crystal  system  functional  remark  result
amorphous SiO2 with 4.1 OH per 100 Å² of surface  MoCl5 adsorbed on a full inhibitor layer of pinacolborane (bound by HBpin + H* → BC6H12O2* + H2; 2.8 per nm²), 1.45 nm² cell  transition-state theory on HSE06-D3(BJ)//r²SCAN+rVV10  not checked against measurements; one patch of a glass that a learned potential made; the reference layer relaxed to a lower form; the slab has a lower form; with estimated vibrations  Arrhenius activation energy for molecular desorption (400 °C) 0.61 eV; common logarithm of k_des in s⁻¹ for the molecularly adsorbed species leaving intact at 250 °C 10.7; common logarithm of k_des in s⁻¹ for the molecularly adsorbed species leaving intact at 400 °C 12.0; common logarithm of k_des in s⁻¹ for the molecularly adsorbed species leaving intact at 550 °C 12.8
bare ruthenium(0001)  HfCl4 adsorbed on a full inhibitor layer of isopropanol (bound by iPrOH → C3H7O* + ½ H2; 3.8 per nm²), less one molecule per cell,, 1.57 nm² cell  transition-state theory on r²SCAN+rVV10  not checked against measurements; the inhibitors move aside, over an unknown barrier; with estimated vibrations  Arrhenius activation energy for molecular desorption (250 °C) 3.31 eV; log10 A (s⁻¹), molecular desorption, 250 °C 17.0; common logarithm of k_des in s⁻¹ for the molecularly adsorbed species leaving intact at 150 °C -22.5; common logarithm of k_des in s⁻¹ for the molecularly adsorbed species leaving intact at 250 °C -14.9; common logarithm of k_des in s⁻¹ for the molecularly adsorbed species leaving intact at 350 °C -9.8
non-crystalline Si3N4 with 4.3 surface NH2 and 4.3 surface NH per square nanometer  (1-ethyl-1,4-cyclohexadiene)(ethylbenzene)ruthenium adsorbed on a full inhibitor layer of acetylacetone (enol) (bound by Hacac + NH2* → C5H7O2* + NH3; 3.4 per nm²), 1.16 nm² cell  transition-state theory on optB88-vdW//r²SCAN+rVV10  not checked against measurements; crowded by its periodic images; one patch of a glass that a learned potential made; the slab has a lower form; with estimated vibrations  Arrhenius activation energy for molecular desorption (250 °C) 1.10 eV; common logarithm of k_des in s⁻¹ for the molecularly adsorbed species leaving intact at 150 °C 6.0; common logarithm of k_des in s⁻¹ for the molecularly adsorbed species leaving intact at 250 °C 8.5; common logarithm of k_des in s⁻¹ for the molecularly adsorbed species leaving intact at 350 °C 10.2
bare molybdenum(110)  H2 adsorbed on a full inhibitor layer of hexafluoroacetylacetone (enol) (bound by Hhfac → C5HO2F6* + ½ H2; 2.6 per nm²), 1.54 nm² cell  transition-state theory on optB88-vdW//r²SCAN+rVV10  r2SCAN+rVV10 missed its lab check on layers' densities and losses  Arrhenius activation energy for molecular desorption (250 °C) 0.22 eV; common logarithm of k_des in s⁻¹ for the molecularly adsorbed species leaving intact at 150 °C 12.5; common logarithm of k_des in s⁻¹ for the molecularly adsorbed species leaving intact at 250 °C 13.0